When potassium azide (R-3m, #166) is calculated with DFT (PBEsol), the static dielectric constant is 4. Measurements on KN3 (I4/mcm) find a static permittivity of 6.9.
When B1 barium sulfide (biaxially strained by -1.6% in the (110) plane) is calculated with DFT (PBEsol), the static dielectric constant is 14. When unstrained BaS (Fm-3m) is measured, the static permittivity is 11.3.
We ran DFT (PBEsol) on zinc-blende BP (F-43m) (+3% biaxial strain in the (001) plane) and found that its static dielectric constant is 9. Experiment gives unstrained BP (zincblende, F-43m) a static permittivity of 11 (300 K).
When K8Se3S (Pm-3m) is calculated with DFT (PBEsol), the static dielectric constant is 6.
When beryllium molybdate (F-43m, #216) is calculated with DFT (PBEsol), the static dielectric constant is 4.
When CdPb3F8 (Pm-3m) is calculated with DFT (PBEsol), the static dielectric constant is 19.
When cubic rubidium sulfide (P = 2 GPa) is calculated with DFT (PBEsol), the static dielectric constant is 6.
We ran DFT (PBEsol) on BeCdZnTe3 (P3m1) (remark: doubtful) and found that its static dielectric constant is 11.
When AlBPSb (P3m1, #156) is calculated with DFT (PBEsol) (remark: doubtful), the static dielectric constant is 12.
When ScInN2 (P4/mmm) is calculated with DFT (PBEsol) (remark: doubtful), the static dielectric constant is 63.
We ran DFT (PBEsol) on SrHgO2 (R-3m) and found that its static dielectric constant is 7.